Calculated properties

formula	symmetry	system	functional	remark	result
Sr2TiNbO6	P4/mmm	uniaxial strain ε = +2.4% along [110]	r2SCAN meta-GGA	-	a-axis length 4.013 Å; lattice parameter c 7.923 Å; density 5.366 g/cm^3; average nearest-neighbor distance ⟨d_NN⟩ 2.140 Å; shortest center-to-vertex distance in the Sr coordination polyhedron 2.738 Å; maximum distance from Sr to its first-shell neighbors 2.903 Å
ErNbO4	I-4m2	+2% biaxial strain in the (001) plane	r2SCAN meta-GGA	-	net magnetization 0.5 μB/atom
Mo3Ti	Pm-3n	-	PET-OMat-S (machine-learned potential)	-	bulk modulus K 204 GPa
BiNbC2	P63mc	-	PBE+D3(BJ)	doubtful	harmonic average of the effective mass of holes over crystal directions 0.356 m0
Mo2S3Te	P-6m2	biaxially strained by +2% in the (0001) plane	PBE+D3(BJ)	-	calculated energy gap 0.0 eV
VTaNbC3	C2/m	C2/m order with 56% unlike pairs	AM05	doubtful: it includes the strain energy of another functional's geometry	configurational energy relative to the ordered C2/m structure containing 67% unlike pairs -0.115 meV atom⁻¹
Sr2InNbO6	Amm2	-	SevenNet-0 (machine-learned potential)	-	heat of formation -2.5 eV per atom
Co2InSb	P21	-	DFT (PBEsol)	doubtful: the average over energy may be far from the value at the Fermi level itself, and can even change the other way	DOS within ~0.2 eV of E_F 0.603 states/eV per atom
Pd3Zn3Al2	Pmm2	-	PET-OMat-S (machine-learned potential)	-	V/N 15 Å^3/atom
SnGeSi	Cm	biaxially strained by +2.4% in the (100) plane	DFT (PBE)	-	maximum distance from Sn to its first-shell neighbors 2.813 Å; out-of-plane strain ε_⊥ for the (100) orientation -1.574 %
NiAs-type NiBi	-	-	MACE-MPA-0 (machine-learned potential)	-	V/N 20 Å^3/atom
BaSrTi2O6	P4/mmm	uniaxial strain ε = -0.75% along [001]	DFT (PBE)	doubtful	harmonic average of the effective mass of holes over crystal directions 1.160 m0